Relaxed structures from a DFT study of C on B's site at the coherent twin boundary on (111) in BP (F-43m); a rotation twin

They can include metastable forms, forms that only their symmetry keeps from distorting, and reference structures, such as a clean host or a free molecule. Many lattices were held, and may come from another functional. Learned potentials proposed many of the starting structures, and made any amorphous part.

A periodic cell with the fault and a point defect at one site (167 B, 1 C and 168 P atoms, charge +1), relaxed in r2SCAN:
336
Lattice="9.6139 -5.5506 0 0 11.1011 0 0 0 36.678" pbc="T T T"
P 4.811 -2.775 1.945
P 8.013 -2.772 1.94
P 0.001 0.002 1.937
P 3.206 0.001 1.94
P 6.41 0.002 1.939
P 1.602 2.779 1.94
P 4.804 2.776 1.944
P 8.011 2.778 1.939
P 0 5.557 1.944
P 3.205 5.553 1.939
P 6.409 5.552 1.94
P 1.604 8.328 1.94
B 6.417 -3.702 2.601
B 1.603 -0.922 2.591
B 4.809 -0.923 2.596
B 8.012 -0.921 2.595
B 3.199 1.849 2.601
B 0.001 1.852 2.591
B 6.409 1.852 2.595
B 1.603 4.63 2.595
B 4.806 4.627 2.595
B 8.012 4.628 2.591
B 0.001 7.411 2.601
B 3.207 7.403 2.595
P 6.414 -3.7 4.569
P 1.606 -0.924 4.551
P 4.809 -0.923 4.556
P 8.013 -0.92 4.556
P 0.001 1.856 4.551
P 3.2 1.851 4.568
P 6.408 1.852 4.556
P 1.602 4.63 4.556
P 4.806 4.627 4.556
P 8.009 4.627 4.551
P 0 7.41 4.568
P 3.207 7.403 4.556
B 8.031 -4.633 5.218
B 3.208 -1.848 5.21
B 6.413 -1.848 5.213
B 1.584 0.917 5.218
B 4.805 0.926 5.213
B 8.012 0.932 5.213
B 0.001 3.705 5.21
B 3.202 3.703 5.213
B 6.408 3.703 5.21
B 1.603 6.482 5.213
B 4.81 6.477 5.213
B 0.001 9.276 5.219
P 8.041 -4.639 7.182
P 3.212 -1.851 7.168
P 6.418 -1.857 7.169
P 1.575 0.911 7.182
P 4.796 0.927 7.169
P 8.018 0.939 7.169
P 0.001 3.711 7.168
P 3.198 3.694 7.169
P 6.403 3.7 7.168
P 1.599 6.49 7.169
P 4.82 6.478 7.169
P 0.001 9.287 7.182
B 4.813 -2.775 7.832
B 8.034 -2.782 7.837
C 0.001 0.003 7.825
B 3.187 -0.01 7.836
B 6.41 0.003 7.833
B 1.582 2.769 7.836
B 4.802 2.776 7.832
B 8.01 2.802 7.836
B 6.429 5.54 7.836
B 0.002 5.56 7.832
B 3.206 5.554 7.833
B 1.606 8.352 7.836
P 4.809 -2.773 9.815
P 8.014 -2.766 9.816
P 0.001 0.002 9.777
P 3.21 -0.002 9.815
P 6.409 0.003 9.814
P 1.601 2.785 9.816
P 4.806 2.777 9.814
P 8.006 2.776 9.815
P 6.405 5.549 9.815
P 0.001 5.555 9.815
P 3.205 5.554 9.814
P 1.609 8.327 9.815
B 8.012 -4.622 10.447
B 1.603 0.928 10.446
B 0.001 9.252 10.447
B 3.207 -1.849 10.476
B 6.409 -1.846 10.473
B 4.809 0.928 10.473
B 8.012 0.926 10.473
B 0 3.706 10.476
B 3.206 3.705 10.473
B 6.407 3.702 10.476
B 1.603 6.477 10.473
B 4.806 6.479 10.473
P 8.021 -4.628 12.422
P 3.207 -1.849 12.434
P 6.411 -1.848 12.432
P 1.594 0.922 12.422
P 4.807 0.926 12.431
P 8.011 0.928 12.431
P 0.001 3.704 12.434
P 3.204 3.703 12.431
P 6.408 3.702 12.434
P 1.604 6.479 12.431
P 4.808 6.477 12.431
P 0 9.262 12.422
B 6.413 -3.7 13.075
B 1.602 -0.924 13.08
B 4.808 -0.924 13.085
B 8.012 -0.923 13.085
B 0 1.852 13.08
B 3.202 1.85 13.074
B 6.409 1.852 13.084
B 1.603 4.628 13.084
B 4.807 4.627 13.085
B 8.012 4.627 13.08
B 0 7.406 13.074
B 3.206 7.403 13.085
P 6.413 -3.702 15.042
P 1.602 -0.924 15.045
P 4.808 -0.924 15.047
P 8.012 -0.924 15.047
P 0 1.85 15.045
P 3.201 1.849 15.042
P 6.409 1.851 15.047
P 1.603 4.627 15.046
P 4.806 4.626 15.047
P 8.012 4.627 15.045
P 0 7.406 15.041
P 3.206 7.401 15.047
B 4.809 -2.776 15.696
B 8.012 -2.775 15.697
B 0 0 15.698
B 3.204 0 15.697
B 6.409 0 15.699
B 1.602 2.776 15.697
B 4.805 2.775 15.696
B 8.011 2.776 15.697
B 0 5.553 15.696
B 3.204 5.551 15.699
B 6.41 5.551 15.697
B 1.602 8.327 15.697
P 4.808 -2.777 17.661
P 8.012 -2.776 17.661
P 0 0 17.662
P 3.204 -0.001 17.661
P 6.409 -0.001 17.662
P 1.602 2.774 17.661
P 4.805 2.774 17.661
P 8.012 2.775 17.661
P 3.204 5.55 17.662
P 6.409 5.55 17.661
P 0 5.551 17.66
P 1.602 8.326 17.661
B 6.409 -1.851 18.314
B 1.602 0.924 18.314
B 4.806 0.924 18.314
B 8.011 0.925 18.313
B 0 3.7 18.312
B 3.204 3.699 18.314
B 6.408 3.699 18.312
B 1.602 6.475 18.313
B 4.807 6.474 18.314
B 8.011 6.475 18.314
B 3.205 9.25 18.312
B 0 9.25 18.314
P 6.409 -1.852 20.277
P 1.602 0.923 20.277
P 4.806 0.923 20.277
P 8.011 0.923 20.277
P -0.001 3.699 20.277
P 3.204 3.698 20.277
P 6.408 3.698 20.277
P 1.602 6.474 20.277
P 4.807 6.474 20.277
P 8.011 6.474 20.277
P 0 9.249 20.277
P 3.205 9.249 20.276
B 4.806 -0.927 20.93
B 8.011 -0.927 20.93
B -0.001 1.848 20.93
B 3.204 1.848 20.93
B 6.409 1.848 20.93
B 1.602 4.623 20.93
B 4.806 4.623 20.93
B 8.011 4.623 20.93
B -0.001 7.399 20.93
B 3.204 7.399 20.93
B 6.409 7.399 20.93
B 1.602 10.174 20.93
P 4.806 -0.927 22.893
P 8.011 -0.927 22.893
P -0.001 1.848 22.893
P 3.204 1.848 22.894
P 6.409 1.848 22.893
P 1.602 4.623 22.893
P 4.806 4.623 22.893
P 8.011 4.623 22.893
P -0.001 7.399 22.893
P 3.204 7.399 22.893
P 6.409 7.399 22.894
P 1.602 10.174 22.893
B 8.011 -2.777 23.547
B 3.204 -0.002 23.546
B 6.408 -0.002 23.546
B 1.601 2.773 23.547
B 4.806 2.773 23.546
B 8.011 2.773 23.546
B -0.001 5.548 23.546
B 3.204 5.548 23.546
B 6.408 5.548 23.546
B 1.602 8.324 23.546
B 4.806 8.324 23.547
B -0.001 11.099 23.546
P 8.011 -2.778 25.509
P 3.204 -0.003 25.508
P 6.408 -0.003 25.508
P 1.601 2.773 25.508
P 4.806 2.773 25.508
P 8.011 2.773 25.508
P -0.001 5.548 25.508
P 3.204 5.548 25.508
P 6.408 5.548 25.508
P 9.613 5.548 25.508
P 1.601 8.323 25.508
P 4.806 8.324 25.508
B 6.408 -1.853 26.163
B 9.613 -1.853 26.163
B 1.601 0.923 26.163
B 4.806 0.923 26.163
B 8.011 0.923 26.163
B 3.204 3.698 26.163
B 6.408 3.698 26.163
B 1.601 6.473 26.163
B 4.806 6.473 26.163
B 8.011 6.473 26.163
B -0.001 9.248 26.163
B 3.204 9.248 26.163
P 8.011 -4.626 28.15
P 3.204 -1.851 28.149
P 6.409 -1.851 28.149
P 1.602 0.924 28.149
P 4.807 0.924 28.149
P 8.011 0.924 28.149
P -0.001 3.699 28.149
P 3.204 3.699 28.149
P 6.409 3.7 28.149
P 1.602 6.475 28.149
P 4.806 6.475 28.149
P 0 9.25 28.149
B 4.807 -2.776 28.808
B 8.011 -2.776 28.809
B 0 -0.001 28.809
B 3.204 -0.001 28.808
B 6.409 -0.001 28.808
B 1.602 2.775 28.808
B 4.807 2.775 28.808
B 8.011 2.775 28.808
B 0 5.55 28.808
B 3.204 5.55 28.808
B 6.409 5.55 28.808
B 1.602 8.325 28.808
P 4.806 -2.776 30.768
P 8.011 -2.776 30.768
P -0.001 0 30.769
P 3.204 -0.001 30.768
P 6.409 -0.001 30.768
P 1.602 2.775 30.768
P 4.806 2.775 30.768
P 8.011 2.775 30.768
P -0.001 5.55 30.768
P 3.204 5.55 30.768
P 6.408 5.55 30.768
P 1.602 8.325 30.768
B 6.409 -3.701 31.422
B 1.602 -0.926 31.422
B 4.807 -0.925 31.422
B 8.011 -0.925 31.422
B 3.204 1.85 31.422
B 6.409 1.85 31.422
B -0.001 1.85 31.422
B 1.602 4.625 31.422
B 4.806 4.625 31.422
B 8.011 4.625 31.422
B 0 7.4 31.422
B 3.204 7.4 31.422
P 6.408 -3.7 33.384
P 1.602 -0.925 33.385
P 4.806 -0.925 33.384
P 8.011 -0.925 33.385
P -0.001 1.851 33.385
P 3.204 1.85 33.384
P 6.409 1.85 33.384
P 1.602 4.626 33.384
P 4.806 4.626 33.384
P 8.011 4.625 33.385
P -0.001 7.401 33.384
P 3.204 7.401 33.384
B 8.011 -4.625 34.038
B 3.205 -1.85 34.04
B 6.409 -1.85 34.039
B 1.602 0.926 34.039
B 4.807 0.925 34.039
B 8.011 0.926 34.039
B 0 3.702 34.04
B 3.204 3.701 34.039
B 6.408 3.7 34.04
B 1.602 6.476 34.039
B 4.807 6.476 34.039
B 0 9.251 34.038
P 8.011 -4.624 36
P 3.206 -1.85 36.003
P 6.409 -1.849 36.001
P 1.602 0.926 36.001
P 4.807 0.926 36.001
P 8.011 0.927 36.001
P 0 3.703 36.003
P 3.204 3.701 36.001
P 6.408 3.701 36.003
P 1.602 6.477 36.001
P 4.807 6.477 36.001
P 0 9.252 36
B 4.809 -2.775 36.659
B 8.012 -2.774 36.656
B 0 0.001 36.654
B 3.205 0.001 36.656
B 6.409 0.001 36.656
B 1.602 2.777 36.656
B 4.805 2.775 36.658
B 8.011 2.777 36.656
B 0 5.555 36.658
B 3.205 5.552 36.656
B 6.409 5.552 36.656
B 1.603 8.327 36.656

A periodic cell with the fault and a point defect at one site (167 B, 1 C and 168 P atoms, charge +1), relaxed in r2SCAN:
336
Lattice="9.6139 -5.5506 0 0 11.1011 0 0 0 36.678" pbc="T T T"
P 4.807 -2.774 1.94
P 8.011 -2.774 1.939
P 0 0.001 1.938
P 3.205 0.001 1.938
P 6.409 0.001 1.94
P 1.602 2.777 1.938
P 4.807 2.777 1.939
P 8.011 2.776 1.94
P 0 5.552 1.94
P 3.204 5.552 1.94
P 6.409 5.551 1.94
P 1.602 8.327 1.939
B 6.41 -3.7 2.595
B 1.602 -0.924 2.592
B 4.807 -0.924 2.594
B 8.012 -0.924 2.595
B 0 1.851 2.592
B 3.204 1.851 2.592
B 6.408 1.851 2.595
B 1.602 4.627 2.594
B 4.806 4.626 2.595
B 8.012 4.627 2.594
B 0 7.403 2.595
B 3.205 7.403 2.595
P 6.41 -3.7 4.558
P 1.602 -0.924 4.553
P 4.806 -0.924 4.556
P 8.012 -0.924 4.558
P -0.001 1.852 4.553
P 3.205 1.851 4.553
P 6.408 1.851 4.558
P 1.602 4.626 4.556
P 4.806 4.626 4.558
P 8.011 4.627 4.556
P 0 7.403 4.558
P 3.204 7.403 4.558
B 8.015 -4.625 5.213
B 3.204 -1.845 5.213
B 6.409 -1.849 5.211
B 1.602 0.926 5.202
B 4.803 0.925 5.213
B 8.011 0.926 5.213
B 0.003 3.699 5.213
B 3.202 3.699 5.213
B 6.409 3.701 5.211
B 1.602 6.477 5.211
B 4.807 6.477 5.212
B 0.001 9.256 5.213
P 8.013 -4.622 7.176
P 9.612 -1.852 7.176
P 3.201 -1.849 7.176
P 6.407 -1.848 7.17
P 1.602 0.926 7.16
P 4.805 0.928 7.176
P 8.011 0.926 7.172
P 3.206 3.698 7.176
P 6.411 3.703 7.17
P 1.602 6.474 7.17
P 4.807 6.476 7.172
P 0.003 9.253 7.176
B 4.805 -2.772 7.828
B 8.009 -2.773 7.829
B 0.014 0.009 7.836
B 3.19 0.009 7.836
B 6.406 0.001 7.828
B 1.602 2.76 7.836
B 4.81 2.777 7.829
B 8.013 2.779 7.827
B 0.001 5.549 7.828
B 3.203 5.549 7.828
B 6.412 5.552 7.828
B 1.602 8.323 7.829
P 4.8 -2.763 9.809
P 8.005 -2.771 9.812
P 0.031 0.019 9.825
P 3.174 0.018 9.825
P 6.396 0.001 9.809
P 1.602 2.74 9.825
P 4.813 2.779 9.812
P 8.018 2.787 9.809
P 0.006 5.54 9.809
P 3.198 5.539 9.809
P 6.422 5.551 9.809
P 1.602 8.319 9.812
B 8.03 -4.612 10.482
B 9.612 -1.872 10.482
B 6.404 -1.847 10.477
C 1.602 0.926 10.473
B 4.788 0.938 10.482
B 8.011 0.926 10.476
B 3.206 3.678 10.482
B 6.414 3.704 10.478
B 1.602 6.47 10.478
B 4.807 6.476 10.476
B 0.02 9.261 10.482
B 3.184 9.261 10.482
P 6.408 -1.849 12.434
P 9.612 -1.846 12.435
P 1.602 0.925 12.398
P 4.811 0.924 12.435
P 8.012 0.925 12.432
P 3.206 3.704 12.435
P 6.411 3.701 12.434
P 9.611 3.697 12.435
P 1.602 6.474 12.434
P 4.807 6.476 12.432
P 8.008 6.475 12.435
P 3.207 9.248 12.435
B 6.406 -3.699 13.086
B 1.602 -0.925 13.063
B 4.806 -0.925 13.088
B 8.009 -0.924 13.087
B 3.204 1.85 13.063
B 0 1.85 13.063
B 6.411 1.852 13.086
B 1.602 4.625 13.088
B 4.81 4.626 13.086
B 8.012 4.626 13.088
B 0 7.398 13.086
B 3.204 7.398 13.086
P 6.409 -3.701 15.047
P 1.602 -0.915 15.039
P 4.807 -0.925 15.049
P 8.012 -0.925 15.048
P 0.009 1.845 15.039
P 3.196 1.845 15.04
P 6.409 1.849 15.047
P 1.602 4.625 15.049
P 4.806 4.626 15.047
P 8.011 4.625 15.049
P -0.001 7.401 15.047
P 3.205 7.401 15.047
B 4.807 -2.776 15.7
B 8.014 -2.777 15.691
B 0 0 15.698
B 3.204 0 15.698
B 6.409 0 15.7
B 1.602 2.774 15.698
B 4.804 2.773 15.691
B 8.011 2.775 15.7
B 0 5.551 15.7
B 3.204 5.55 15.7
B 6.409 5.55 15.7
B 1.602 8.329 15.691
P 4.807 -2.776 17.663
P 8.015 -2.777 17.658
P 0.001 0 17.663
P 3.204 0 17.662
P 6.41 0 17.663
P 1.602 2.774 17.662
P 4.803 2.773 17.658
P 8.011 2.775 17.663
P 0 5.551 17.663
P 3.205 5.551 17.663
P 6.409 5.55 17.663
P 1.602 8.33 17.658
B 8.012 -4.626 18.313
B 6.411 -1.852 18.312
B 3.205 -1.85 18.314
B 1.602 0.925 18.315
B 4.806 0.924 18.314
B 8.012 0.925 18.315
B 0 3.7 18.314
B 3.204 3.7 18.314
B 6.407 3.699 18.312
B 1.602 6.477 18.312
B 4.807 6.475 18.315
B 0 9.251 18.314
P 8.012 -4.626 20.277
P 3.204 -1.85 20.278
P 6.41 -1.851 20.277
P 1.602 0.925 20.279
P 4.807 0.925 20.277
P 8.012 0.925 20.278
P 0 3.7 20.278
P 3.204 3.7 20.277
P 6.408 3.699 20.277
P 1.602 6.477 20.277
P 4.807 6.475 20.278
P 0 9.251 20.277
B 6.409 -3.701 20.93
B 1.602 -0.925 20.93
B 4.807 -0.926 20.929
B 8.012 -0.926 20.93
B 0 1.85 20.93
B 3.205 1.85 20.93
B 6.409 1.849 20.93
B 1.602 4.626 20.929
B 4.806 4.625 20.93
B 8.011 4.625 20.929
B 0 7.401 20.93
B 3.204 7.401 20.93
P 6.409 -3.701 22.893
P 1.602 -0.925 22.894
P 4.807 -0.926 22.893
P 8.012 -0.925 22.893
P 0 1.85 22.894
P 6.409 1.85 22.893
P 3.205 1.85 22.894
P 1.602 4.626 22.893
P 4.807 4.625 22.893
P 8.011 4.625 22.893
P 0 7.401 22.893
P 3.205 7.401 22.893
B 4.807 -2.776 23.546
B 8.011 -2.776 23.546
B 0 0 23.546
B 3.205 0 23.546
B 6.409 0 23.546
B 1.602 2.775 23.546
B 4.807 2.775 23.546
B 8.011 2.775 23.546
B 0 5.55 23.546
B 3.204 5.55 23.546
B 6.409 5.55 23.546
B 1.602 8.326 23.546
P 4.807 -2.775 25.508
P 8.011 -2.775 25.508
P 0 0 25.508
P 3.205 0 25.508
P 6.409 0 25.508
P 1.602 2.775 25.508
P 4.807 2.775 25.508
P 8.011 2.775 25.508
P 0 5.551 25.508
P 3.204 5.55 25.508
P 6.409 5.55 25.508
P 1.602 8.326 25.508
B 8.011 -4.626 26.162
B 3.204 -1.85 26.162
B 6.409 -1.85 26.162
B 1.602 0.925 26.162
B 4.807 0.925 26.162
B 8.011 0.925 26.162
B 0 3.7 26.162
B 3.204 3.7 26.162
B 6.409 3.7 26.162
B 1.602 6.475 26.162
B 4.807 6.476 26.162
B 0 9.251 26.162
P 8.011 -4.625 28.149
P 3.204 -1.85 28.148
P 6.409 -1.85 28.149
P 1.602 0.925 28.148
P 4.806 0.925 28.149
P 8.011 0.925 28.148
P 0 3.701 28.148
P 3.204 3.701 28.149
P 6.409 3.701 28.149
P 1.602 6.476 28.149
P 4.806 6.476 28.148
P 0 9.251 28.149
B 4.807 -2.775 28.807
B 8.011 -2.775 28.807
B 0 0 28.807
B 3.204 0 28.807
B 6.409 0 28.807
B 1.602 2.776 28.807
B 4.807 2.776 28.807
B 8.011 2.776 28.807
B 0 5.551 28.807
B 3.204 5.551 28.807
B 6.409 5.551 28.807
B 1.602 8.326 28.807
P 4.806 -2.775 30.767
P 8.011 -2.775 30.767
P 0 0 30.767
P 3.204 0 30.767
P 6.409 0 30.767
P 1.602 2.775 30.767
P 4.807 2.776 30.767
P 8.011 2.776 30.767
P 0 5.551 30.767
P 3.204 5.551 30.767
P 6.409 5.551 30.767
P 1.602 8.326 30.767
B 6.409 -3.7 31.421
B 1.602 -0.925 31.421
B 4.807 -0.925 31.421
B 8.011 -0.925 31.421
B 0 1.851 31.421
B 3.204 1.851 31.421
B 6.409 1.851 31.421
B 1.602 4.626 31.421
B 4.807 4.626 31.421
B 8.011 4.626 31.421
B 0 7.401 31.421
B 3.204 7.401 31.421
P 6.409 -3.7 33.383
P 1.602 -0.924 33.383
P 4.807 -0.924 33.383
P 8.011 -0.924 33.383
P -0.001 1.851 33.383
P 3.204 1.851 33.383
P 6.409 1.851 33.383
P 1.602 4.626 33.383
P 4.807 4.626 33.383
P 8.011 4.626 33.383
P -0.001 7.402 33.383
P 3.204 7.401 33.383
B 8.011 -4.625 34.037
B 3.204 -1.849 34.037
B 6.409 -1.849 34.038
B 1.602 0.926 34.037
B 4.807 0.926 34.037
B 8.011 0.926 34.038
B 0 3.702 34.037
B 3.204 3.702 34.038
B 6.409 3.701 34.038
B 1.602 6.477 34.038
B 4.807 6.477 34.038
B 0 9.252 34.037
P 8.011 -4.624 36
P 3.205 -1.849 36
P 6.409 -1.849 36
P 1.602 0.926 35.999
P 4.807 0.926 36
P 8.011 0.926 36
P 0 3.702 36
P 3.204 3.702 36
P 6.409 3.702 36
P 1.602 6.477 36
P 4.807 6.477 36
P -0.001 9.252 36
B 4.807 -2.774 36.655
B 8.011 -2.774 36.655
B 0 0.001 36.654
B 3.204 0.001 36.654
B 6.409 0.001 36.655
B 1.602 2.777 36.654
B 4.807 2.777 36.655
B 8.011 2.776 36.655
B 0 5.552 36.655
B 3.204 5.552 36.655
B 6.409 5.552 36.655
B 1.602 8.327 36.655

A periodic cell with the fault and a point defect at one site (167 B, 1 C and 168 P atoms, charge +1), relaxed in r2SCAN:
336
Lattice="9.6139 -5.5506 0 0 11.1011 0 0 0 36.678" pbc="T T T"
P 4.808 -2.775 1.939
P 3.207 -0.001 1.935
P 6.41 -0.001 1.939
P 1.602 2.779 1.935
P 8.009 2.775 1.939
P 6.407 5.55 1.939
P 9.61 5.549 1.935
P 0 5.553 1.94
P 3.204 5.553 1.939
P 8.016 -2.777 1.953
P 4.802 2.773 1.953
P 1.602 8.332 1.953
B 6.411 -3.702 2.597
B 1.602 -0.902 2.603
B 4.808 -0.925 2.595
B 8.014 -0.925 2.597
B 0.019 1.839 2.603
B 3.185 1.839 2.603
B 6.407 1.849 2.597
B 9.612 1.854 2.597
B 1.602 4.628 2.594
B 4.803 4.625 2.597
B 8.01 4.625 2.595
B 3.205 7.404 2.597
P 6.42 -3.7 4.554
P 1.602 -0.892 4.568
P 4.812 -0.928 4.554
P 8.017 -0.934 4.554
P 0.028 1.834 4.568
P 3.176 1.834 4.568
P 6.397 1.85 4.554
P 1.602 4.632 4.553
P 4.8 4.617 4.554
P 8.006 4.623 4.554
P 0.004 7.411 4.554
P 3.199 7.411 4.554
B 6.413 -1.852 5.215
B 3.206 -1.828 5.22
C 1.602 0.926 5.215
B 4.789 0.913 5.22
B 8.011 0.926 5.217
B 0.019 3.692 5.22
B 3.185 3.692 5.22
B 6.405 3.698 5.215
B 9.612 3.722 5.22
B 1.602 6.481 5.215
B 4.807 6.476 5.217
B 8.029 6.464 5.22
P 1.602 0.925 7.141
P 6.41 -1.85 7.173
P 9.611 -1.847 7.174
P 4.811 0.926 7.175
P 8.011 0.925 7.174
P 3.207 3.704 7.175
P 6.408 3.7 7.173
P 9.612 3.697 7.175
P 1.602 6.477 7.173
P 4.807 6.476 7.174
P 8.007 6.476 7.175
P 3.206 9.247 7.175
B 4.81 -2.776 7.829
B 8.012 -2.775 7.828
B 3.206 0 7.805
B 6.411 -0.002 7.829
B 1.602 2.777 7.805
B 4.807 2.776 7.828
B 8.008 2.775 7.829
B 6.407 5.549 7.829
B 0.001 5.554 7.828
B 3.203 5.554 7.829
B 9.612 5.55 7.805
B 1.602 8.326 7.828
P 4.807 -2.775 9.813
P 8.01 -2.774 9.812
P 0.007 0.004 9.803
P 3.198 0.004 9.803
P 6.409 0 9.813
P 1.602 2.769 9.803
P 4.808 2.776 9.812
P 8.012 2.776 9.813
P 0 5.551 9.813
P 3.204 5.551 9.813
P 6.41 5.551 9.813
P 1.602 8.325 9.812
B 8.014 -4.625 10.464
B 3.203 -1.848 10.464
B 6.408 -1.85 10.47
B 1.602 0.925 10.467
B 4.805 0.926 10.464
B 8.012 0.925 10.47
B 0.001 3.699 10.464
B 3.204 3.699 10.464
B 6.41 3.701 10.47
B 1.602 6.475 10.47
B 4.807 6.476 10.47
B 0.001 9.253 10.464
P 8.014 -4.626 12.427
P 6.41 -1.85 12.429
P 3.205 -1.848 12.427
P 1.603 0.925 12.43
P 4.805 0.924 12.427
P 8.012 0.925 12.429
P 0.002 3.699 12.427
P 3.203 3.699 12.427
P 6.409 3.701 12.43
P 1.603 6.476 12.43
P 4.807 6.476 12.429
P 0.001 9.253 12.427
B 6.41 -3.701 13.079
B 1.603 -0.924 13.08
B 4.807 -0.925 13.08
B 8.013 -0.925 13.079
B 6.409 1.85 13.08
B 0.001 1.85 13.08
B 3.205 1.85 13.08
B 1.602 4.625 13.081
B 4.806 4.625 13.08
B 8.012 4.626 13.08
B 0 7.402 13.079
B 3.205 7.402 13.079
P 6.41 -3.701 15.044
P 1.603 -0.925 15.044
P 4.807 -0.925 15.044
P 8.013 -0.925 15.044
P 6.409 1.85 15.044
P 0.001 1.85 15.044
P 3.205 1.85 15.044
P 1.603 4.625 15.044
P 4.807 4.625 15.044
P 8.012 4.626 15.044
P 0 7.402 15.043
P 3.205 7.402 15.044
B 4.808 -2.775 15.696
B 8.012 -2.775 15.696
B 0 0 15.697
B 3.205 0 15.696
B 6.41 0 15.696
B 1.603 2.775 15.697
B 4.807 2.775 15.697
B 8.012 2.775 15.696
B 0 5.551 15.696
B 3.205 5.551 15.696
B 6.409 5.55 15.696
B 1.603 8.326 15.696
P 4.808 -2.775 17.66
P 8.012 -2.775 17.66
P 0.001 0 17.66
P 3.205 0 17.66
P 6.41 0 17.66
P 1.603 2.775 17.66
P 4.807 2.775 17.66
P 8.012 2.775 17.66
P 0.001 5.551 17.66
P 3.205 5.551 17.66
P 6.41 5.55 17.66
P 1.603 8.326 17.66
B 8.012 -4.625 18.313
B 3.205 -1.85 18.313
B 6.41 -1.85 18.313
B 1.603 0.925 18.313
B 4.807 0.925 18.313
B 8.012 0.925 18.313
B 0.001 3.701 18.313
B 3.205 3.701 18.313
B 6.41 3.7 18.313
B 1.603 6.476 18.313
B 4.808 6.476 18.313
B 0 9.251 18.313
P 8.012 -4.625 20.276
P 3.205 -1.85 20.276
P 6.41 -1.85 20.276
P 1.603 0.925 20.276
P 4.807 0.925 20.276
P 8.012 0.925 20.276
P 0.001 3.701 20.276
P 3.205 3.701 20.276
P 6.41 3.701 20.276
P 1.603 6.476 20.276
P 4.807 6.476 20.276
P 0 9.251 20.276
B 6.41 -3.7 20.929
B 1.603 -0.925 20.929
B 4.807 -0.925 20.93
B 8.012 -0.925 20.929
B 0 1.85 20.93
B 3.205 1.85 20.929
B 6.41 1.85 20.929
B 1.603 4.626 20.929
B 4.807 4.626 20.929
B 8.012 4.626 20.93
B 0 7.401 20.93
B 3.205 7.401 20.929
P 6.41 -3.7 22.893
P 1.603 -0.925 22.893
P 4.807 -0.925 22.893
P 8.012 -0.925 22.893
P 0 1.851 22.893
P 3.205 1.851 22.893
P 6.41 1.851 22.893
P 1.603 4.626 22.893
P 4.807 4.626 22.893
P 8.012 4.626 22.893
P 0 7.401 22.893
P 3.205 7.401 22.893
B 4.807 -2.775 23.546
B 8.012 -2.775 23.546
B 0 0 23.546
B 3.205 0 23.546
B 6.41 0 23.546
B 1.603 2.776 23.546
B 4.807 2.776 23.546
B 8.012 2.776 23.546
B 0 5.551 23.546
B 3.205 5.551 23.546
B 6.41 5.551 23.546
B 1.603 8.326 23.546
P 4.807 -2.775 25.508
P 8.012 -2.775 25.508
P 0 0.001 25.508
P 3.205 0 25.508
P 6.41 0 25.508
P 1.603 2.776 25.508
P 4.807 2.776 25.508
P 8.012 2.776 25.508
P 0 5.551 25.508
P 3.205 5.551 25.508
P 6.41 5.551 25.508
P 1.603 8.326 25.508
B 8.012 -4.625 26.163
B 3.205 -1.85 26.163
B 6.409 -1.85 26.163
B 1.602 0.926 26.163
B 4.807 0.926 26.163
B 8.012 0.926 26.163
B 0 3.701 26.163
B 3.205 3.701 26.163
B 6.409 3.701 26.163
B 1.602 6.476 26.163
B 4.807 6.476 26.163
B 0 9.251 26.163
P 8.011 -4.625 28.149
P 3.204 -1.85 28.149
P 6.409 -1.85 28.149
P 1.602 0.926 28.149
P 4.807 0.926 28.149
P 8.011 0.926 28.149
P 0 3.701 28.149
P 3.204 3.701 28.149
P 6.409 3.701 28.149
P 1.602 6.476 28.149
P 4.807 6.476 28.149
P 0 9.252 28.149
B 4.807 -2.775 28.809
B 8.011 -2.775 28.808
B 0 0.001 28.809
B 3.205 0.001 28.809
B 6.409 0.001 28.809
B 1.602 2.776 28.809
B 4.807 2.776 28.808
B 8.011 2.776 28.808
B 0 5.551 28.809
B 3.205 5.551 28.808
B 6.409 5.551 28.809
B 1.602 8.326 28.808
P 4.807 -2.775 30.768
P 8.011 -2.775 30.768
P -0.001 0 30.769
P 3.204 0 30.768
P 6.409 0 30.768
P 1.602 2.776 30.768
P 4.806 2.776 30.768
P 8.011 2.776 30.768
P 0 5.551 30.768
P 3.204 5.551 30.768
P 6.409 5.551 30.768
P 1.602 8.326 30.767
B 6.409 -3.7 31.422
B 1.602 -0.925 31.422
B 4.807 -0.925 31.423
B 8.011 -0.925 31.422
B 0 1.851 31.422
B 3.204 1.851 31.422
B 6.409 1.851 31.422
B 1.602 4.627 31.423
B 4.807 4.626 31.422
B 8.011 4.626 31.423
B 0 7.402 31.422
B 3.204 7.402 31.422
P 6.409 -3.7 33.384
P 1.602 -0.925 33.384
P 4.808 -0.925 33.386
P 8.011 -0.925 33.384
P -0.001 1.851 33.384
P 3.204 1.851 33.384
P 6.409 1.851 33.384
P 1.602 4.627 33.386
P 4.806 4.626 33.384
P 8.01 4.625 33.386
P -0.001 7.402 33.384
P 3.204 7.402 33.384
B 8.011 -4.625 34.039
B 6.411 -1.851 34.042
B 3.204 -1.85 34.039
B 1.602 0.926 34.037
B 4.807 0.926 34.039
B 8.011 0.926 34.039
B 0 3.701 34.04
B 3.204 3.701 34.039
B 6.406 3.7 34.042
B 1.602 6.479 34.042
B 4.806 6.476 34.039
B 0 9.252 34.039
P 8.011 -4.626 36.001
P 6.412 -1.852 36.006
P 3.205 -1.85 36.001
P 1.602 0.925 35.998
P 4.807 0.925 36.001
P 8.011 0.926 36.001
P 0 3.702 36.002
P 3.203 3.702 36.001
P 6.405 3.699 36.006
P 9.612 3.701 36.001
P 1.602 6.48 36.006
P 4.806 6.476 36
B 4.808 -2.775 36.657
B 8.018 -2.779 36.663
B 0 0.001 36.653
B 3.204 0.001 36.653
B 6.41 0 36.657
B 1.602 2.775 36.653
B 4.8 2.772 36.663
B 8.01 2.775 36.657
B 0 5.552 36.657
B 3.204 5.552 36.657
B 6.408 5.55 36.657
B 1.602 8.334 36.663
